| Formula | Space group | Case | Theory | Remark | Result |
|---|---|---|---|---|---|
| KNbO3(001) thin-film capacitor (polar tetragonal P4mm phase) with Co-terminated CoAl(001) electrodes at zero bias (short circuit) | - | 17 cation planes thick, ending in KO, CsCl-type CoAl strained to fit the film, abrupt single-domain model, at the interface that the polarization points away from | r2SCAN+rVV10 | not checked against measurements | areal density of contacts from the film's O to the electrode's Co 6.3 per nm²; shortest length of contacts from the film's O to the electrode's Co 1.80 Å; mean length of contacts from the film's O to the electrode's Co 1.80 Å; areal density of contacts from the film's K to the electrode's Co 31.7 per nm²; shortest length of contacts from the film's K to the electrode's Co 2.41 Å; mean length of contacts from the film's K to the electrode's Co 3.31 Å |
| beta-Si3N4 | - | P_{Si}-V_{N} pair, charge +1, spin 1/2, on the N site with 3 Si at a mean 1.74 Å, about C1 symmetry, nucleus: Si with 3 N at 1.73 to 1.75 Å, 2.96 Å from the atom with the most spin | DFT-HSE06 | this charge is never the stable one; the isotropic part lacks core polarization | isotropic ²⁹Si hyperfine coupling a -240 MHz; axial ²⁹Si hyperfine coupling b (A∥ = a + 2b) -19.6 MHz |
| Si(111):H with one H per top Si | - | etch step (*Si)SiH2Cl + HF(g) → *SiH + SiH2ClF(g) (HF breaking the last Si-Si back bond), periodic surface cell, 1.15 nm² in area | transition-state theory on rev-vdW-DF2//r2SCAN+rVV10 | r2SCAN+rVV10 missed its lab check on barriers | log10 of the rate of crossing the barrier in s⁻¹ (from the gas at 1 Torr, per free site, 25 °C) -17.4; log10 of the rate of crossing the barrier in s⁻¹ (from the gas at 1 Torr, per free site, 250 °C) -8.8; log10 of the rate of crossing the barrier in s⁻¹ (from the gas at 1 Torr, per free site, 600 °C) -4.2; log10 of the rate constant of crossing the barrier in s⁻¹ (from the adsorbed state, 25 °C) -11.6; log10 of the rate constant of crossing the barrier in s⁻¹ (from the adsorbed state, 250 °C) -1.7 |
| vacuum-separated HfO2 (001) slab containing 6 cation planes and constructed from the tetragonal structure (space group P42/nmc) | - | indices for (a, b, c) = (3.6, 3.6, 5.2) Å, 1 H2O(ads) per 25 Å² on each side | r2SCAN+rVV10 | not checked against measurements | energy of the crystal that it was cut from relative to the bulk monoclinic (P21/c) phase 127.8 meV per cation |
| gaseous CH2Cl2 | - | - | PBE0-D3(BJ) | - | dipole moment 1.62 D; HOMO energy -8.72 eV; computed HOMO-LUMO gap 8.24 eV; zero-point energy 77.4 kJ/mol; standard entropy at 298 K 270 J/(mol K); harmonic wavenumber of the strongest infrared band 770 cm-1 |
| trigonal Cu₂Al₃ | P3̄m1 | off-center Cl on Al's site, aluminum site, Wyckoff 1a | DFT-r2SCAN | not checked against measurements | formation energy relative to that of Cl's most stable site (extreme Cu-rich limit, where a native defect costs no energy) 0.49 eV; formation energy relative to that of Cl's most stable site (extreme Al-rich limit, where a native defect costs no energy) 1.12 eV; formation energy relative to that of Cl's most stable site (chemical potentials midway between their two extremes) 0.73 eV |
| an isolated pair of neutral N and Rb atoms | - | lowest electronic state found | scalar-relativistic r2SCAN | - | highest occupied orbital energy (0.45 Å apart) -3.66 eV; highest occupied orbital energy (0.5 Å apart) -3.32 eV; highest occupied orbital energy (0.6 Å apart) -4.55 eV; highest occupied orbital energy (0.7 Å apart) -5.30 eV; highest occupied orbital energy (0.8 Å apart) -5.06 eV; highest occupied orbital energy (0.9 Å apart) -5.05 eV |
| 3C-SiC | - | N_{i} center, energetically preferred configuration in each charge state | DD-r2SCAN | the spin is unsure; not checked against measurements | transition level above valence band (+2/+1) 0.50 eV; pressure coefficient of the transition level's height above the valence band (+2/+1) 2 meV/GPa; pressure coefficient of the transition level's depth below the conduction band (+2/+1) -4 meV/GPa |
| zinc-blende InAs | F-43m | Ta on In's site | DD-RSH-CAM | this method missed its lab check on levels | zero phonon line (hole capture at charge +1) 0.33 eV; relaxation energy (hole capture at charge +1) 0.15 eV; mean phonon energy (hole capture at charge +1) 25 meV; lower bound on the Huang Rhys factor (hole capture at charge +1) 5.9; classical barrier to nonradiative capture (hole capture at charge +1) 0.06 eV |
| F occupying the oxygen site in amorphous 1:1:2 In-Ga-Zn oxide | - | on a threefold-coordinated O site with Ga (1.79, 1.85 Å) and Zn (1.94 Å) neighbors in the pristine host | DFT-HSE06 | a learned potential made the glass; not checked against measurements; one site in one model | transition level below conduction band (+1/-1) -0.74 eV |
| SiF3(CH2CH2SiH3) + H2O reaction yielding SiH3(CH2CH3) + SiF3(OH) in water | - | 1 M undissociated species in pure water, implicit solvent only | PBE0-D3(BJ)/SMD//B3LYP-D4 | checked against only a few measurements | Gibbs energy of reaction at 25 °C -87.3 kJ/mol |
| bare α-Al2O3(0001) | - | surface Al atom (bonded to 3 O, and to O of the adsorbate; 0.3 Å above the adsorbate-free surface's top heavy atom) beside intact adsorbed EtCOOH, coverage 0.73 per nm² | r2SCAN ΔSCF on r2SCAN+rVV10 geometries | at best metastable, as a reacted form is lower | core-level Al 2p3/2 binding-energy shift (relative to the substrate's own line) -0.13 eV; initial-state part of the Al 2p3/2 shift (relative to the substrate's own line) -0.57 eV; final-state (screening) part of the Al 2p3/2 shift (relative to the substrate's own line) 0.44 eV |